Calculated properties

We ran r2SCAN+rVV10 on a surface Ru atom (bonded to 9 Ru, and to O of the adsorbate; level with the adsorbate-free surface's top heavy atom; one of 2 alike) beside intact adsorbed Si(nPr)(OMe)3 on clean (0001) surface of ruthenium (surface coverage 0.63 nm⁻²) and found that its shortest Ru–Ru bond is 2.60 Å, its length of the longest ruthenium–ruthenium bond is 2.74 Å and its interatomic distance of the Ru-O bond (substrate to adsorbate) is 2.26 Å.